Simulation summary

Calculations on an O atom (bonded to 2 In and 1 Zn; 3.86 Å from the defect) at an O vacancy (charge +2; the missing O was bonded to 1 In and 3 Zn; nearest metals Zn at 2.3 Å, Zn at 2.3 Å, Zn at 2.5 Å, In at 2.5 Å and Zn at 3.1 Å) in a-In-Zn-O (cation ratio In:Zn = 1:3) with LAK on r2SCAN geometries (remark: such values missed their lab check; a learned potential made the glass; includes a lasting rearrangement of the glass) yield an electric quadrupole coupling constant C_Q of the O-17 nucleus of 5.15 MHz. With PBE0-D3(BJ)//ωB97X-D3(BJ), we obtain for the gas-phase dissociation SbMe2(NHtBu) → SbMe2 + NHtBu (remark: not checked against measurements) a BDE at 0 K of 2.45 eV. Calculations on the reaction O-SiH2(NEt2)* + H2O → O-SiH2(OH)* + HNEt2 (co-reactant's ligand exchange; following O-H* + SiH2(NEt2)2 → O-SiH2(NEt2)* + HNEt2; the grafted Si is bonded to one O of the surface) on hydroxylated m-HfO₂(-111), OH_t = 2.3 nm⁻² and OH_br = 2.3 nm⁻² (t = terminal, br = bridging) (surface supercell of 1.31 nm²) with ωB97M-V//r2SCAN+rVV10 (remark: r2SCAN+rVV10 missed its lab check on barriers; a higher saddle may lie on the way; the barrier may be largely the molecule's release from another site) yield a surface reaction barrier from the adsorbed reactant, E_act of 0.80 eV, an energy of the transition state above the separated reactants of -0.48 eV, a ΔE‡_rev (referenced to an intermediate) of 0.43 eV and an overall energy barrier including desorption (largest rise from any state to a later one) of 0.90 eV. Calculations on N₂H₄ adsorption on the pristine TiN(111) slab with Ti termination (undissociated, 1.08 molecules/nm²) with r2SCAN+rVV10 (remark: this method missed its lab check; the slab's magnetism is unchecked; the slab's magnetism is probably much exaggerated; at best metastable, as a reacted form is lower in r2SCAN+rVV10) yield a binding energy to the surface (negative if bound) of -1.83 eV. Calculations on tetragonal (P42/nmc) ZrO2 with La on 6.25% of the cation sites and compensating vacancies on 1.56% of the O sites (clamped to the polar phase's (001) plane at -2% biaxial strain, in its own lowest orientation, one quasi-random Zr30La2O63 cell) with HSE06 on r2SCAN+rVV10 geometries (remark: not checked against measurements) yield a highest occupied state relative to that of the polar Pca2_1 film (anion alignment) of -0.09 eV and a CBM relative to the polar Pca21 film's CBM, anion-aligned of 0.52 eV. With CCSD(T)//ωB97X-D3(BJ), we obtain for gaseous Pt(CO)3 (name: tricarbonylplatinum) (remark: not checked against measurements) an IP_vert of 9.32 eV, a vertical electron affinity (VEA) of 1.01 eV, an adiabatic electron affinity EA_ad of 1.24 eV and a vertical detachment energy (VDE) of the anion of 1.29 eV. Calculations on the reaction AlCl3* → AlCl2* + Cl* on Al/Rh-terminated RhAl(110) precovered with 5.9 Cl per nm² (1.01 nm² cell) with harmonic transition-state theory on optB88-vdW//rev-vdW-DF2 (remark: the same calculation in rev-vdW-DF2 missed its lab check on clean surfaces' barriers; the saddle has no imaginary mode on a rigid slab; the layer rearranges into a higher form than its reference, and a lower one may exist; any barrier to entering the layer is left out; may be too fast, as any rise to the separated fragments isn't counted) yield a log10 of the reactive sticking coefficient at 300 °C, neglecting site blocking by the layer of -0.1. With transition-state theory on RPBE, we obtain for a single In adatom at an A step (with a square microfacet) of Co(0001) (remark: the same calculation in r2SCAN+rVV10 missed its lab check on barriers) a per-path rate constant for hopping along the foot of the step at 25 °C of 1.4e+10 s⁻¹ and a per-path rate constant for hopping along the foot of the step at 100 °C of 3.4e+10 s⁻¹. Calculations on the recoil ejection of F from the surface of initially bare cubic TaN(100), then modified (added F: 2.6 per nm²) (PKA: outermost F with 1 F–Ta bond to the surface, E_PKA = 6.326 eV, direction: outward normal, cell: 0.77 nm², temperature: 0 K, one trajectory) with r2SCAN molecular dynamics (remark: the fragment may still share charge with the slab where its flight was stopped) yield a ΔPE at 6.99 fs of 1.33 eV, a ΔPE at 15.15 fs of 2.80 eV, a ΔPE at 23.18 fs of 3.67 eV, a ΔPE at 34.36 fs of 4.27 eV and a ΔPE at 46.91 fs of 4.59 eV. Calculations on the band of the C-C stretch of CH3 bonded to C (mixed with the N-C stretch of CH2 bonded to C and N; rock of CH3 bonded to C; the lower in wavenumber of 2 such; one mode per cell) at the reacting site before the step O-H* + O-Hf(NEtMe)3* → (O)2Hf(NEtMe)2* + HNEtMe (earlier: Hf(NEtMe)4 binds at O-H and loses NEtMe as HNEtMe) on amorphous SiO2 with 4.1 OH per nm² (1.5 nm² cell) with rev-vdW-DF2 (remark: one small patch, and a learned potential made the glass) yield a mean length of the bonds involved in the stretch of 1.530 angstrom. With r2SCAN+rVV10, we obtain for the reaction GeH3SiH3(g) → GeH2SiH3* + H* (dissociative adsorption) at facing atoms of two dimer rows (bare Si and bare Si) on clean Si(001)-2×1 (2.36 nm² cell) (remark: a state with two lone dangling bonds may have a lower, spin-polarized form) a zero-point correction to the energy of reaction, from isolated reactants to the product of 0.04 eV. With RPBE on rescaled r2SCAN geometries, we obtain for B bound to the C vacancy in Mo₂C (#60) (B coordination: 6 Mo, incl. E_f(V_C) vs. elemental C, B source: B₂H₆, H₂ released) (remark: not checked against measurements) a solution energy E_sol excluding zero-point energy of 0.10 eV and a solution energy including r2SCAN zero-point energy of -0.20 eV. With HSE06-D3(BJ)//r2SCAN+rVV10, we obtain for the ligand transfer F* + TiCl4 → Cl* + TiFCl3, which hands Cl to the added Zr atom (originally bonded to 6 F; already with 2 Cl in place of as many F) on (100) surface of β-ZrF₄ with one ZrF₄ unit added (cell area 1.54 nm²) (remark: r2SCAN+rVV10 missed its lab check on barriers; no saddle was found; other bonds change too) a forward activation barrier starting from the adsorbed reactant of 0.97 eV and an overall barrier including desorption (largest rise from any state to a later one) of 0.97 eV. With r2SCAN+rVV10, we obtain for a slab model of the orthorhombic Pca21 ZrO₂ (101) surface (free-standing, 8 cation layers) (polar axis c, 1 × (3 O replaced by 2 N) per face per 37 Å² cell, faces labeled by the as-cut polarization) (remark: not checked against measurements; the film left that phase as it relaxed, and what it became depends on the search) a ΔE_vac (P+ surface minus P− surface) of 0.01 eV. Calculations on perovskite BaZrO₃:Zn (1 Zn_Ba per 8 f.u.) (at zero stress, P1 phase, pseudocubic a ≤ b ≤ c, monodomain, 0 K, strain held fixed) with r2SCAN+rVV10 with PBEsol's Born charges and ε∞ (remark: this method missed its lab check; the cell is polar, so this may be a frozen ferroelectric's response) yield a smallest principal static dielectric constant εs,min of 32.0, a middle eigenvalue of the static dielectric tensor of 33.1 and a largest principal static dielectric constant of 37.7. Calculations on gaseous GaMe2(SiCl3) (name: dimethyl(trichlorosilyl)gallium) with G0W0@ωB97X-D3(BJ)//ωB97X-D3(BJ) (remark: not checked against measurements) yield a binding energy of occupied level 2 counted down from the HOMO, degenerate levels counted once of 10.5 eV, a binding energy of occupied level 3 counted down from the HOMO, degenerate levels counted once of 11.5 eV, a binding energy of occupied level 4 counted down from the HOMO, degenerate levels counted once of 11.9 eV, a binding energy of occupied level 5 counted down from the HOMO, degenerate levels counted once of 12.5 eV, a binding energy of occupied level 6 counted down from the HOMO, degenerate levels counted once of 13.0 eV and a binding energy of occupied level 7 counted down from the HOMO, degenerate levels counted once of 14.2 eV. Calculations on CH₃CH(CH₃)OH* → CH₃CH(CH₃)O* + H* on Cp-precovered Ru(0001) (1.9 Cp/nm²) (A = 1.59 nm²) with optB88-vdW//rev-vdW-DF2 (remark: the same calculation in rev-vdW-DF2 missed its lab check on clean surfaces' barriers; the clean surface's cell may differ in width) yield a ΔΔE_TS (covered − clean, each vs. gas phase) of 0.01 eV. Calculations on the reaction Sb(CH3)3(g) → Sb(CH3)2* + CH3* (dissociative adsorption; Sb(CH3)2 goes to the As atom and CH3 to the In atom) at two bonded surface atoms (bare In and bare As) on clean InAs(110) (1.57 nm² cell) with transition-state theory on RPBE//r2SCAN+rVV10 (remark: r2SCAN+rVV10 missed its lab check on barriers; a higher saddle may lie on the way) yield a common logarithm of the barrier-crossing frequency per free site, in s⁻¹, from the gas at 1 Torr and 400 °C of -12.9, a common logarithm of the barrier-crossing frequency per free site, in s⁻¹, from the gas at 1 Torr and 550 °C of -10.3 and a common logarithm of the barrier-crossing frequency per free site, in s⁻¹, from the gas at 1 Torr and 700 °C of -8.6. Calculations on D1a WNi₄ with r2SCAN+SOC (remark: not checked against measurements) yield a ρ₀λ product along a (constant mean free path approximation) of 15.9 ×10⁻¹⁶ Ω m², a ρ₀λ product along c (constant mean free path approximation) of 8.85 ×10⁻¹⁶ Ω m² and a directionally averaged resistivity–mean free path product, constant-λ approximation of 12.6 ×10⁻¹⁶ Ω m². Calculations on the reaction Cu(P(CH3)3)(acac)* → Cu(CH3C(O)CHC(CH2)O)(P(CH3)3)* + H* on Al/Cu-terminated θ-CuAl2(101) (acac: acetylacetonate) with rev-vdW-DF2 (remark: this method missed its lab check; only an estimate, as no saddle converged) yield an activation barrier relative to the adsorbed reactant of 0.81 eV and an Ea,app (from the gas-phase reactant) of -1.88 eV. Calculations on the reaction SiH2OC(CH3)(CHC(CH3)(O))* → SiHOC(CH3)(CHC(CH3)(O))* + H* on Pt(111) with rev-vdW-DF2 (remark: not checked against measurements) yield a ΔEr (each adsorbed species calculated separately) of -1.13 eV. With r2SCAN, we obtain for a Ga atom (bonded to 4 O; 1.82 Å from the defect) at an O vacancy (charge +2; the missing O was bonded to 2 Ga and 2 Zn; nearest metals Ga at 1.8 Å, Ga at 2.0 Å, Zn at 2.1 Å, Zn at 2.6 Å and Zn at 3.4 Å) in a-Ga-Zn-O (cation ratio Ga:Zn = 1:1) (remark: such values missed their lab check; a learned potential made the glass) a C_Q(⁷¹Ga) of 12.2 MHz and a ηQ of 0.65. With r2SCAN ΔSCF on r2SCAN+rVV10 geometries, we obtain for a surface Ga atom (bonded to 3 O, and to N of the adsorbate; 1.0 Å below the adsorbate-free surface's top heavy atom) beside the adsorbed product of the step O-H* + O-Zr(NMe2)3* → (O)2Zr(NMe2)2* + HNMe2 (earlier: Zr(NMe2)4 binds at O-H and loses NMe2 as HNMe2) on amorphous InGaZnO₄ surface at a coverage of 6.9 OH per nm² (surface coverage 0.86 nm⁻²) (remark: its lab check passed, but had no case like this; one small patch, and a learned potential made the glass; the surface is metastable, as it has a lower form; the product may have lower forms) a XPS chemical shift of Ga 2p3/2 from the substrate component of 0.37 eV, an initial-state contribution to the Ga 2p3/2 core-level shift relative to the substrate peak of 0.28 eV and a final-state (screening) contribution to the Ga 2p3/2 binding energy shift from the substrate line of 0.09 eV. With HSE06, we obtain for a C DB with three Si nearest neighbours near the interface of SiO₂/4H-SiC, polar faces (0.8 Å into the 4H-SiC from interface 2, the C face, (000-1), of 4H-SiC against SiO2, total charge 0, reaction: C-F → bare C + F in a nearby bond) (remark: one path at one site in one model; the products have a lower arrangement; a lower spin state wasn't relaxed; not checked against measurements) a reverse barrier of 0.24 eV. Calculations on the etch step *OH + *OH → *O + H2O(g) (H2O forming from OH and a neighbouring OH; once the site has reacted with 2 HCl) on bare α-Al2O3(1-102) (1.22 nm² cell) with HSE06-D3(BJ)//r2SCAN+rVV10 (remark: not checked against measurements; the initial surface may have a lower form) yield a ΔE for the reaction giving separated products of 3.93 eV and a reaction energy to the adsorbed final state, before desorption of 1.47 eV. With rev-vdW-DF2, we obtain for the reaction Ni(EtCp)2(g) + 2 SiH4(g) → NiSi2(s) + 2 cyclo[C(CHCH3)CHCHCHCH](g) + 5 H2(g) (remark: this method missed its lab check, putting depositions too far uphill) an electronic reaction energy ΔEr of 0.00 eV, a ΔG at 200 °C with each gas at 1 bar of -2.73 eV, a ΔG at 300 °C with each gas at 1 bar of -3.22 eV and a ΔG at 400 °C with each gas at 1 bar of -3.71 eV. With r2SCAN-D4/SMD//B3LYP-D4, we obtain for acidic Si–O hydrolysis (cluster: Si(OH)₂F-OSi(OH)₃, model for: SiO₂, etchant: aq. H₃O⁺) (no added explicit water, 1 mol L⁻¹ etchant, associative reaction path) (remark: this method missed its lab check; with so few waters the barrier may be far off) a Δ‡G at 25 °C (greatest increase from the reactants or any preceding local minimum) of 99.4 kJ mol⁻¹ and a log10 of the Eyring rate constant per bond (s⁻¹) at 25 °C and 1 M etchant of -4.6. With HSE06 on r2SCAN+rVV10 geometries, we obtain for Li and Si co-doped wurtzite GaN (12.5% and 25% of cation sites, respectively) (zero external stress, single Ga₃₀Si₁₂Li₆N₄₈ SQS cell, concerted ferroelectric switching via layered hexagonal geometry) a calculated energy gap (at the transition state) of 2.8 eV. Calculations on a C atom (bonded to 3 H and Si; one of 3 alike) of intact adsorbed SiMe3(NMe2) on bare (110) face of In₀.₅Ga₀.₅As (surface coverage 0.69 nm⁻²) with PBEsol ΔSCF on r2SCAN+rVV10 geometries (remark: its lab check passed, but had no case like this; the alloy is an ordered stand-in) yield a BE(C 1s) relative to E_vac of the surface prior to adsorption (single-line experimental calibration) of 289.46 eV. Calculations on S bound to the Al vacancy in TiAlN₂ (#141) (S-N coordination number 2, one Ti leaves its site to form the antisite Ti_Al) with r2SCAN yield a ħω_min of the three S normal modes (frozen host) of 46 meV, an intermediate ħω of the three localized S modes in a rigid host lattice of 50 meV and a ħω_max of the three S modes (fixed host) of 56 meV. Calculations on the reaction Sb(CH3)3(g) → Sb(CH3)2* + CH3* (dissociative adsorption; Sb(CH3)2 goes to the P atom and CH3 to the In atom) at two bonded surface atoms (bare In and bare P) on bare InP(110) (simulation cell of area 1.47 nm²) with transition-state theory on HSE06-D3(BJ)//r2SCAN+rVV10 (remark: r2SCAN+rVV10 missed its lab check on barriers; a higher saddle may lie on the way) yield a common logarithm of the reaction rate in s⁻¹ per open site under 1 Torr of reactant gas at 400 °C of -4.5, a common logarithm of the reaction rate in s⁻¹ per open site under 1 Torr of reactant gas at 550 °C of -3.5, a common logarithm of the reaction rate in s⁻¹ per open site under 1 Torr of reactant gas at 700 °C of -2.8, a log10 k for the surface reaction of the adsorbed reactant (k in s⁻¹, 400 °C) of -2.6, a log10 k for the surface reaction of the adsorbed reactant (k in s⁻¹, 550 °C) of 0.1 and a log10 k for the surface reaction of the adsorbed reactant (k in s⁻¹, 700 °C) of 1.9. With LDA, we obtain for a monolayer of SnS-type SnGeS₂ with Ge and S in the top sublayer and Sn and S in the bottom sublayer, containing an uncharged 180° domain wall (started on a row with a lower metal, two walls per 10 cells) (remark: not checked against measurements; the wall may be at a saddle, and functionals differ widely) a DW energy EDW (negative if the striped state is preferred) of 42.31 meV/Å, a domain wall thickness from the maximum gradient between adjacent rows of 5.3 angstrom and a ratio of the peak polar displacement between domain walls to that of the monodomain layer of 1.